First-principles data

CaRu(PO4)2 in C2/m by DFT-r2SCAN => 4d-projected electron count per Ru site in the occupied bands 5.9, centroid of the occupied Ru 4d PDOS (E_VBM = 0) -3.44 eV, 3p-projected electron count per P site in the occupied bands 1.0, centroid of the occupied P 3p PDOS (E_VBM = 0) -6.26 eV, 2p-projected electron count per O site in the occupied bands 5.0, centroid of the occupied O 2p PDOS (E_VBM = 0) -4.16 eV
Y2CuSn4 in Amm2, orthorhombic by DFT-r2SCAN => 4d-projected electron count per Y site in the occupied bands 2.2, band center ε_4d − EF of occupied Y states -2.23 eV, 3d-projected electron count per Cu site in the occupied bands 9.7, band center ε_3d − EF of occupied Cu states -3.69 eV, 5s-projected electron count per Sn site in the occupied bands 1.4, band center ε_5s − EF of occupied Sn states -7.62 eV
AgCuO2 in C2, monoclinic by r²SCAN+U => 4d-projected electron count per Ag site in the occupied bands 9.4, centroid of the occupied Ag 4d PDOS (E_VBM = 0) -3.97 eV, 3d-projected electron count per Cu site in the occupied bands 9.2, centroid of the occupied Cu 3d PDOS (E_VBM = 0) -4.31 eV, 2p-projected electron count per O site in the occupied bands 5.1, centroid of the occupied O 2p PDOS (E_VBM = 0) -4.02 eV
TaI5Cl6 in P-1, triclinic by r²SCAN+rVV10 => 5d-projected electron count per Ta site in the occupied bands 3.2, 5p-projected electron count per I site in the occupied bands 4.9, centroid of the occupied I 5p PDOS (E_VBM = 0) -2.01 eV, 3p-projected electron count per Cl site in the occupied bands 5.3, centroid of the occupied Cl 3p PDOS (E_VBM = 0) -2.72 eV
Sc4MgSnC2 in P-6m2, hexagonal by DFT-r2SCAN => 3d-projected electron count per Sc site in the occupied bands 1.7, 5s-projected electron count per Sn site in the occupied bands 1.5, band center ε_5s − EF of occupied Sn states -7.09 eV, 5p-projected electron count per Sn site in the occupied bands 2.9, band center ε_5p − EF of occupied Sn states -2.44 eV, 2p-projected electron count per C site in the occupied bands 3.5
La2H2TeSe in P-3m1, trigonal by DFT-r2SCAN => 5d-projected electron count per La site in the occupied bands 1.9, 4f-projected electron count per La site in the occupied bands 0.2, centroid of the occupied La 4f PDOS (E_VBM = 0) -1.01 eV, 1s-projected electron count per H site in the occupied bands 1.2, centroid of the occupied H 1s PDOS (E_VBM = 0) -1.98 eV, 5s-projected electron count per Te site in the occupied bands 1.7
Na2Pb3PaSe6 in C2/m, monoclinic by r²SCAN+rVV10 => 4p-projected electron count per Se site in the occupied bands 4.7, centroid of the occupied Se 4p PDOS (E_VBM = 0) -3.05 eV
C10H15Br2Cl3O in P2_1, monoclinic by r²SCAN+rVV10 => 2p-projected electron count per C site in the occupied bands 2.8, centroid of the occupied C 2p PDOS (E_VBM = 0) -4.80 eV, 1s-projected electron count per H site in the occupied bands 0.7, centroid of the occupied H 1s PDOS (E_VBM = 0) -5.23 eV, 2p-projected electron count per O site in the occupied bands 4.7, centroid of the occupied O 2p PDOS (E_VBM = 0) -3.52 eV
Fe3NiAs4 in Pm by DFT-r2SCAN => 3d-projected electron count per Fe site in the occupied bands 6.9, band center ε_3d − EF of occupied Fe states -2.66 eV, 3d-projected electron count per Ni site in the occupied bands 8.8, band center ε_3d − EF of occupied Ni states -2.61 eV, 4s-projected electron count per As site in the occupied bands 1.7, band center ε_4s − EF of occupied As states -12.09 eV
La3NiPt3 in Imm2 by DFT-r2SCAN => 5d-projected electron count per La site in the occupied bands 2.1, band center ε_5d − EF of occupied La states -2.74 eV, 4f-projected electron count per La site in the occupied bands 0.2, band center ε_4f − EF of occupied La states -2.37 eV, 3d-projected electron count per Ni site in the occupied bands 8.9, band center ε_3d − EF of occupied Ni states -1.65 eV
K2Be(SO4)2·2H2O in P2_1/c, monoclinic by DFT-r2SCAN => 2p-projected electron count per O site in the occupied bands 4.9, centroid of the occupied O 2p PDOS (E_VBM = 0) -3.08 eV
NiF4 in C2/m by r²SCAN+U+rVV10 => 3d-projected electron count per Ni site in the occupied bands 8.2, centroid of the occupied Ni 3d PDOS (E_VBM = 0) -1.63 eV, 2p-projected electron count per F site in the occupied bands 5.3, centroid of the occupied F 2p PDOS (E_VBM = 0) -3.02 eV
Y6C2PTe3 in C2/m, monoclinic by DFT-r2SCAN => 4d-projected electron count per Y site in the occupied bands 1.9, 2p-projected electron count per C site in the occupied bands 3.4, band center ε_2p − EF of occupied C states -2.01 eV, 3p-projected electron count per P site in the occupied bands 4.0, band center ε_3p − EF of occupied P states -3.11 eV, 5s-projected electron count per Te site in the occupied bands 1.6
AgAu8Ga6 in R-3, rhombohedral by DFT-r2SCAN => 4d-projected electron count per Ag site in the occupied bands 9.8, band center ε_4d − EF of occupied Ag states -4.86 eV, 5d-projected electron count per Au site in the occupied bands 9.6, band center ε_5d − EF of occupied Au states -5.05 eV, 4s-projected electron count per Ga site in the occupied bands 1.4, band center ε_4s − EF of occupied Ga states -6.47 eV
CsLiSnSe2 in C2/m, monoclinic by r²SCAN+rVV10 => 5p-projected electron count per Cs site in the occupied bands 6.0, centroid of the occupied Cs 5p PDOS (E_VBM = 0) -8.60 eV, 5s-projected electron count per Sn site in the occupied bands 1.7, centroid of the occupied Sn 5s PDOS (E_VBM = 0) -5.68 eV, 5p-projected electron count per Sn site in the occupied bands 2.0, 4p-projected electron count per Se site in the occupied bands 4.9
Pt2Ag3 in Pm, monoclinic by DFT-r2SCAN => 5d-projected electron count per Pt site in the occupied bands 9.1, band center ε_5d − EF of occupied Pt states -2.67 eV, 4d-projected electron count per Ag site in the occupied bands 9.8, band center ε_4d − EF of occupied Ag states -4.53 eV